Calculated properties

orthorhombic Ag$_2$SnTe$_2$Se in Cmc2$_1$ by r2SCAN+rVV10 => average volume per atom 31.1 Å^3/atom